Calculated properties

| formula | space group | case | theory | remark | result |
|---|---|---|---|---|---|
| W self-diffusion along the coincidence interface of W(110) with Al-terminated α-Al2O3(0001) | - | lattices matched 11:4 by surface cells, in-plane rotation 7.1°, Al₂O₃ lattice strained to fit by 3% and -3.4% | PBEsol | the same calculation in r2SCAN missed its lab check; an idealized interface; metastable, as the host can rebuild around the defect; the path in the bulk is nearly flat, and its top is unsure; the cell's two interfaces act on each other across the thin layer | activation energy difference relative to bulk diffusion, along the easiest direction -2.44 eV |
| CH₃OH* → CH₃O* + H* step on the (0001) facet of Ru precovered with 1.3 DMPD per nm² | - | 1.59 nm² cell, dmpd: 2,4-dimethylpentadienyl | RPBE//rev-vdW-DF2 | the clean surface's cell may differ in width | ΔETS relative to the clean surface (gas-phase reference for both) -0.03 eV |
| initially bare Ir(100), after adsorbing 3.4 I per nm² | - | reaction I(g) → I(surface), 1.18 nm² cell | RPBE//r²SCAN+rVV10 | r2SCAN+rVV10 missed its lab check | average reaction energy from zero to this coverage -2.67 eV |
| third intermediate in the aqueous cleavage of the Si-N bond of SiF3-NHSiH3 (a cluster model of silicon nitride) by water | - | 4 further explicit waters, in pure water, associative path; at this point: adduct | B3LYP-D4/C-PCM | - | distance between the central Si and the leaving N 1.977 Å; length of the new Si-O bond 1.638 Å; angle θ between the newly formed bond and the bond to the leaving group (LG) 93 deg |
| the reaction H2* → 2 H* on Al-terminated Al3Ti(110) precovered with 21.4 H per nm² | - | 1.4 nm² cell | optB88-vdW//rev-vdW-DF2 | the same calculation in rev-vdW-DF2 missed its lab check on clean surfaces' barriers; the barrier may be too high, as the path starts above the reactants' lowest state; the layer rearranges into a higher form than its reference, and a lower one may exist; DFT didn't follow the whole path | activation energy from the adsorbed reactant 1.64 eV; transition-state energy relative to the gas-phase reactant 1.54 eV |
| hydroxylated (0001) surface of α-Al₂O₃ with a bridging OH density of 15.3 nm⁻² | - | Ru atom (in a molecule with no bond to the surface; bonded to 7 C) of intact adsorbed tricarbonyl(2,3-dimethylbutadiene)ruthenium, θ = 0.73 nm⁻² | r²SCAN ΔSCF on r²SCAN+rVV10 geometries | not checked against measurements; less sure for a transition metal in a compound | core-level Ru 3d5/2 binding-energy shift (relative to Ru bonded to 7 C in gaseous Ru(dmbd)(CO)3) -1.28 eV; initial-state part of the Ru 3d5/2 shift (relative to Ru bonded to 7 C in gaseous Ru(dmbd)(CO)3) -0.60 eV; final-state (screening) part of the Ru 3d5/2 shift (relative to Ru bonded to 7 C in gaseous Ru(dmbd)(CO)3) -0.68 eV |
| bare (111)-oriented Cu | - | gain peak (mostly the bend of CH bonded to two C; the higher in wavenumber of 2 such) in the infrared difference spectrum (after less before, reacting groups only, field normal to the surface, 20 cm-1 line width) of the step aniline → NHPh* + H* (aniline dissociates at a bond to H), 0.9 nm² supercell | r²SCAN+rVV10 | not checked against measurements; the product may have lower forms | IR intensity gain per cell, expressed as a single line of equal peak height 2.5 km/mol |
| H interstitial in 3:1:2 (In:Si:Zn) amorphous In-Si-Zn oxide | - | averaged across sites, EF at the CBM, relative to half the H₂ energy | DD-PBE0 | a learned potential made the glass; not checked against measurements; some of its traps are shallow in r2SCAN, and may ionise in a larger cell | formation energy in charge state -1 0.01 eV |
| monoclinic hafnium dioxide | - | point defect Br_O, charge 0, spin 1/2, on the O site with 3 Hf at a mean 2.08 Å, about C1 symmetry, nucleus: Hf with 7 O at 2.04 to 2.28 Å, 3.05 Å from the atom with the most spin | PBEsol on HSE06 geometries | - | Voronoi spin population of the atom 0.158 electrons |
| near-interfacial oxygen vacancy in the HfO₂/GaN(0001) system | - | 1.5 Å into amorphous HfO₂ from interface 2 (N face, (0001̄), of GaN), site bonded to 3 Hf | TASK | one site in one model; one charge is only metastable; the glass itself may hold the carrier; a nearby site is lower; a lower state of another sort isn't counted; the defect moves or rebonds away from this site; a lower structure may be missing; the same calculation in HSE06 missed its lab check | Fermi level position above the GaN VBM where the stable charge state changes between +2 and +1 -0.45 eV |
| adsorbed Si₃H₈ reacting with adsorbed Cl to give adsorbed SiH₃SiH₂SiH₂ plus adsorbed HCl on the Si-terminated (110) surface of Mo₃Si precovered with 8.9 Cl per nm² | - | 1.35 nm² surface supercell | r²SCAN+rVV10//rev-vdW-DF2 | the same calculation in rev-vdW-DF2 missed its lab check on clean surfaces' barriers; the layer rearranges into a higher form than its reference, and a lower one may exist; the barrier may be too high, as the path starts above the reactants' lowest state | energy barrier measured from the isolated adsorbed reactants 3.61 eV |
| otherwise hydrogen-terminated 4H-SiC(0001̄) surface with steps one bilayer high | - | reaction SiF4(g) → SiF3* + F* (dissociative adsorption; SiF3 goes to the Si atom and F to the C atom) at an atom of a step's edge and the lower terrace's nearest (bare Si and bare C), surface cell area 2.62 nm² | transition-state theory on rev-vdW-DF2//r²SCAN+rVV10 | r2SCAN+rVV10 missed its lab check on barriers; a barrierless path may exist; a lower path may exist | log10 r (r in s⁻¹ per free site), from the gas phase at 1 Torr and 1100 °C 0.9; log10 r (r in s⁻¹ per free site), from the gas phase at 1 Torr and 1350 °C 1.3; log10 r (r in s⁻¹ per free site), from the gas phase at 1 Torr and 1600 °C 1.6 |
| amorphous oxide of In and Ga in the atomic ratio 1:5 | - | Ga atom (bonded to 5 O; 3.41 Å from the defect) at interstitial H (charge -1; as a hydroxyl; nearest metals In at 2.5 Å, Ga at 2.6 Å, Ga at 2.6 Å, In at 3.0 Å and Ga at 3.2 Å) | LAK on r²SCAN geometries | such values missed their lab check; a learned potential made the glass; metals trap two of the electrons, and in HSE06 such forms are almost never as stable as charge +1; the sign means little, as η is near 1 | C_Q(⁷¹Ga) 15.9 MHz |
| free-standing La₂O₃ (0001) thin film of 4 cation layers (hexagonal, P-3m1) | - | each face with 3 O swapped for NH per 53 Å² cell, 2 × 2 lateral supercell, indexing cell 3.9 × 3.9 × 6.1 Å | r²SCAN on r²SCAN+rVV10 geometries | not checked against measurements | E_surf (mean of both faces, relative to the crystal and free NH3 and H2O at 0 K) 2.35 J/m^2; energy relative to the bulk hexagonal (P-3m1) phase and free NH3 and H2O at 0 K 981.5 meV per cation; ΔE per O → NH substitution vs. the bare slab (NH₃ in, H₂O out, negative if favorable) 1.738 eV |
| alpha-GeSe | Pnma | Bi on Se's site | HSE06 | may be too deep; a charge may not be stable; not checked against measurements | zero-phonon line for electron capture in charge state 0 0.95 eV; reorganization energy for electron capture by the q = 0 defect 0.20 eV; avg. phonon energy (e⁻ capture at q = 0) 15 meV; Huang–Rhys factor (lower bound) for electron capture in the 0 charge state 13.3; classical activation energy for non-radiative electron capture by a centre of charge 0 0.72 eV; free-to-bound emission peak (radiative electron capture, initial q = 0) 0.75 eV |
| Ti2AlC | P63/mmc | N migration by the interstitial mechanism, in the fastest direction, within the (001) plane | PBEsol + harmonic transition-state theory on rescaled r²SCAN geometries and vibrations | not checked against measurements; most of the impurity would be trapped at vacancies, so a measured diffusivity would be lower; reaching this path from the most stable site may cost more | base-10 logarithm of the diffusivity D (m²/s) at 100 °C -22.9; base-10 logarithm of the diffusivity D (m²/s) at 400 °C -15.2; base-10 logarithm of the diffusivity D (m²/s) at 800 °C -11.6; Arrhenius activation energy Ea of diffusion at 400 °C 1.29 eV; base-10 logarithm of the Arrhenius prefactor for diffusion in m²/s at 400 °C -5.6 |
| V_O–N complex near the m-HfO₂(001)/a-SiO₂ interface | - | at a depth of 0.6 Å in amorphous SiO₂ from interface 1 | r2SCAN | one site in one model; the defect moves or rebonds away from this site; includes a wider rearrangement of the stack; its depth differs with its charge; the same calculation in HSE06 missed its lab check | E(+2/+1) − Ev, m-HfO₂ 0.87 eV |
| vapor-phase ligand metathesis of RhH(CO)₄ with Ga(CH₃)₃ giving Rh(CH₃)(CO)₄ and GaH(CH₃)₂ | - | - | r²SCAN-D4//ωB97X-D3(BJ) | not checked against measurements; a far lower saddle may exist | activation enthalpy ΔH‡ at 298 K for the singlet pathway from isolated reactants 169.8 kJ mol⁻¹ |
| moly disilicide | I4/mmm, No. 139 | cleavage through a sheet of Co on Mo sites in the (001) plane, C11b structure, 2.44 Co per nm² or 1 per 4 primitive cells of the plane, charge-neutral cell, cleaved between atomic planes 1.33 Å apart, Si-terminated on both sides | RPBE on rescaled r²SCAN geometries | not checked against measurements; may be of another magnetic state | rigid ΔW_sep per Co atom (doped minus pure crystal) -1.03 eV; ideal cleavage strength (rigid separation, estimated at the opening where the r2SCAN stress peaks) 29.9 GPa; relative shift of the maximum traction from the pure-crystal value, estimated at the opening of maximum traction in r2SCAN -7.0 % |
| tungsten(IV) selenide | - | recoiling Se atom, 2H, PKA with 3 W neighbours, 150 atoms, T = 0 K, r2SCAN+rVV10 lattice, direction [-0.18 -0.82 1 0.12], 50° from the closest bond vector, passing 0.8 Å from the W atom 4.1 Å ahead | r²SCAN molecular dynamics | - | greatest distance of the primary recoil atom from its original site for an initial kinetic energy of 29.7 eV 2.99 Å; greatest distance of the primary recoil atom from its original site for an initial kinetic energy of 35.7 eV 3.18 Å; greatest distance of the primary recoil atom from its original site for an initial kinetic energy of 42.8 eV 3.29 Å; greatest distance of the primary recoil atom from its original site for an initial kinetic energy of 46.9 eV 3.34 Å; greatest distance of the primary recoil atom from its original site for an initial kinetic energy of 51.4 eV 3.65 Å |
| zinc-blende GaAs | F-43m | interstitial C, neutral, 2 unpaired electrons | HSE06 | its small supercell probably lowers the symmetry; from a small supercell, whose images affect the defect strongly | shortest C–As distance among the neighbors of C and of its initial site 1.83 Å; C–Ga distance for the 2 nearest Ga atoms among the neighbors of C and of its initial site 1.97 Å |
| indium gallium zinc oxide | P2/m, No. 10 | V_In–Sn_Ga pair, cation-ordered structure, In site coordinated by 6 O, average distance 2.19 Å, total magnetic moment 1 μB for q = -1 and 0 μB for q = -2 | r2SCAN | the same atoms are lower as another defect | generalised configuration coordinate offset ΔQ between the -1 and -2 charge states 1.10 amu^½ Å; largest single-atom relaxation between charge states -1 and -2 0.06 Å |
| the reaction MoO2(acac)2* → MoO2(CH3C(O)CHC(CH2)O)(acac)* + H* on Mo(321) precovered with 16.2 B per nm² | - | 1.67 nm² cell, acac: acetylacetonate | rev-vdW-DF2 | this method missed its lab check on clean surfaces' barriers; the clean surface was searched harder than the layer; it binds differently on the clean surface | ΔETS relative to the clean surface (gas-phase reference for both) 3.22 eV |
| a shorted capacitor of polar (Pca21) Hf0.5Zr0.5O2 (001) between W(110) electrodes | - | 8 cation planes thick, ordered alloy, bcc W strained to fit the film, abrupt single-domain model, polarization counted from cubic fluorite, with Sc in place of all the outermost cations and 1/2 O removed for each outermost cation at its top interface, polarized toward the top interface, at the interface that the polarization points away from | r²SCAN+rVV10 | not checked against measurements; the film became distorted at an interface | interplanar distance from the film's interfacial cation layer to the nearest electrode plane 2.77 Å; buckling of the interfacial electrode plane 0.24 Å; area-normalized Bader charge of the adjacent half-electrode 3.05 e/nm²; Bader atomic charge averaged over the film's outermost O atoms -1.26 e; z(outermost O) − z(outermost cations) in the film (z pointing outward) 1.45 Å |